Task: estimate the ωB97M-V//ωB97X-D3(BJ) result for Sc(SH)₃ → Sc(SH)₂ + SH (gas phase) (remark: not checked against measurements).
Answer: bond dissociation energy at 0 K 3.87 eV

Task: estimate the B2GP-PLYP-D3(BJ)//ωB97X-D3(BJ) result for the gas-phase dissociation HfF4(PH3) → HfF3(PH3) + F (remark: not checked against measurements).
Answer: bond dissociation energy at 0 K 7.00 eV

Q: What does PBE0-D3(BJ)//ωB97X-D3(BJ) give for the splitting of a free SnF₂I molecule into neutral SnF₂ and I fragments (remark: not checked against measurements)?
A: The bond dissociation energy at 0 K is 0.67 eV.

Task: estimate the PBE0-D3(BJ)//ωB97X-D3(BJ) result for the gas-phase dissociation MoCp2(OH) → MoCp(OH) + Cp (remark: not checked against measurements).
Answer: bond dissociation energy at 0 K 3.10 eV

Q: What does r2SCAN-D4//ωB97X-D3(BJ) give for the gas-phase dissociation InCl3(OMe2) → InCl3 + Me2O (remark: not checked against measurements)?
A: The bond dissociation energy at 0 K is 1.03 eV.

Q: What does r2SCAN-D4//ωB97X-D3(BJ) give for the reaction MgCl(g) → Mg(g) + Cl(g) (remark: not checked against measurements)?
A: The bond dissociation energy at 0 K is 3.53 eV.

Task: estimate the PBE0-D3(BJ)//ωB97X-D3(BJ) result for the gas-phase dissociation CH2tBu → CH3C(CH)(CH3)2 + H (parent molecule: neopentyl radical) (remark: not checked against measurements; a ground state's spin is unsure).
Answer: bond dissociation energy at 0 K 4.51 eV

Q: What does ωB97M-V//ωB97X-D3(BJ) give for the gas-phase dissociation SiMe2(NiPr2) → SiMe(NiPr2) + CH3 (remark: not checked against measurements)?
A: The bond dissociation energy at 0 K is 1.96 eV.

Q: What does r2SCAN-D4//ωB97X-D3(BJ) give for InCl₂(NSi₂H₆) → InCl₂ + NSi₂H₆ (gas phase) (remark: not checked against measurements)?
A: The bond dissociation energy at 0 K is 2.92 eV.

Q: What does B2GP-PLYP-D3(BJ)//ωB97X-D3(BJ) give for the gas-phase dissociation SeH(OiPr) → SeH + OiPr (remark: not checked against measurements)?
A: The bond dissociation energy at 0 K is 2.21 eV.

Task: estimate the r2SCAN-D4//ωB97X-D3(BJ) result for the gas-phase dissociation HCOF → HCO + F (remark: not checked against measurements).
Answer: bond dissociation energy at 0 K 5.12 eV

Q: What does r2SCAN-D4//ωB97X-D3(BJ) give for the gas-phase dissociation LaMe → La + CH3 (remark: not checked against measurements; an atom's spin-orbit lowering may be too small)?
A: The bond dissociation energy at 0 K is 2.47 eV.

Task: estimate the r2SCAN-D4//ωB97X-D3(BJ) result for the gas-phase dissociation TiF3(NH2) → TiF2(NH2) + F (remark: not checked against measurements).
Answer: bond dissociation energy at 0 K 6.02 eV

Q: What does r2SCAN-D4//ωB97X-D3(BJ) give for the gas-phase dissociation Mo(PhEt)(CO) → Mo(CO) + PhEt (PhEt: ethylbenzene) (remark: not checked against measurements)?
A: The bond dissociation energy at 0 K is 2.56 eV.

Task: estimate the PBE0-D3(BJ)//ωB97X-D3(BJ) result for the gas-phase dissociation BCl3(thf) → BCl2(thf) + Cl (thf: tetrahydrofuran) (remark: not checked against measurements).
Answer: bond dissociation energy at 0 K 4.89 eV

Task: estimate the ωB97M-V//ωB97X-D3(BJ) result for SbH₂(NH₂) → SbH₂ + NH₂ (gas phase) (remark: not checked against measurements).
Answer: bond dissociation energy at 0 K 2.53 eV

Q: What does ωB97M-V//ωB97X-D3(BJ) give for the gas-phase dissociation Co(CO)(NO)(NCMe) → Co(NO)(NCMe) + CO (NCMe: acetonitrile) (remark: not checked against measurements; spin-contaminated)?
A: The bond dissociation energy at 0 K is 1.03 eV.

Q: What does ωB97M-V//ωB97X-D3(BJ) give for the gas-phase dissociation CHCl2I → CCl2I + H (remark: not checked against measurements)?
A: The bond dissociation energy at 0 K is 3.91 eV.

Q: What does r2SCAN-D4//ωB97X-D3(BJ) give for PH(CF₃) → PH + CF₃ (gas phase) (remark: not checked against measurements)?
A: The bond dissociation energy at 0 K is 2.70 eV.

Task: estimate the PBE0-D3(BJ)//ωB97X-D3(BJ) result for the splitting of a free AlHFCl molecule into neutral AlHCl and F fragments (remark: not checked against measurements).
Answer: bond dissociation energy at 0 K 6.45 eV

Q: What does r2SCAN-D4//ωB97X-D3(BJ) give for the gas-phase dissociation SeEtF → SeEt + F (remark: not checked against measurements)?
A: The bond dissociation energy at 0 K is 3.47 eV.

Q: What does ωB97M-V//ωB97X-D3(BJ) give for the gas-phase dissociation B(vinyl) → B + C2H3 (remark: not checked against measurements)?
A: The bond dissociation energy at 0 K is 4.35 eV.

Task: estimate the PBE0-D3(BJ)//ωB97X-D3(BJ) result for the gas-phase dissociation TiF4(OMe2) → TiF3(OMe2) + F (remark: not checked against measurements).
Answer: bond dissociation energy at 0 K 5.32 eV

Task: estimate the PBE0-D3(BJ)//ωB97X-D3(BJ) result for the gas-phase dissociation Ru(CO)4(PMe3) → Ru(CO)4 + PMe3 (remark: not checked against measurements).
Answer: bond dissociation energy at 0 K 2.02 eV

Task: estimate the r2SCAN-D4//ωB97X-D3(BJ) result for the gas-phase dissociation MoOCl(NEt2) → MoO(NEt2) + Cl (remark: not checked against measurements; a ground state's spin is unsure).
Answer: bond dissociation energy at 0 K 4.46 eV

Q: What does CCSD(T)//ωB97X-D3(BJ) give for the reaction MoO(g) → Mo(g) + O(g) (remark: not checked against measurements; some of this molecule's thresholds have a large triples correction)?
A: The bond dissociation energy at 0 K is 5.33 eV.

Q: What does ωB97M-V//ωB97X-D3(BJ) give for the splitting of a free HfH₃ molecule into neutral HfH₂ and H fragments (remark: not checked against measurements; spin-contaminated)?
A: The bond dissociation energy at 0 K is 3.14 eV.

Task: estimate the B2GP-PLYP-D3(BJ)//ωB97X-D3(BJ) result for the gas-phase dissociation GaMe2(O2CH) → GaMe2 + O2CH (remark: not checked against measurements).
Answer: bond dissociation energy at 0 K 5.26 eV

Q: What does r2SCAN-D4//ωB97X-D3(BJ) give for the gas-phase dissociation ZrCl3(Me-amd) → ZrCl3 + Me-amd (Me-amd: N,N'-dimethylacetamidinato) (remark: not checked against measurements)?
A: The bond dissociation energy at 0 K is 4.54 eV.

Task: estimate the ωB97M-V//ωB97X-D3(BJ) result for the gas-phase dissociation Ir(acac)(cod) → Ir(acac) + cod (acac: acetylacetonato, cod: 1,5-cyclooctadiene) (remark: not checked against measurements).
Answer: bond dissociation energy at 0 K 5.04 eV

Q: What does PBE0-D3(BJ)//ωB97X-D3(BJ) give for the gas-phase dissociation Ga(O)Me → GaMe + O (remark: not checked against measurements)?
A: The bond dissociation energy at 0 K is 4.26 eV.

Task: estimate the CCSD(T)//ωB97X-D3(BJ) result for the gas-phase dissociation CdMe → Cd + CH3 (remark: not checked against measurements).
Answer: bond dissociation energy at 0 K 0.35 eV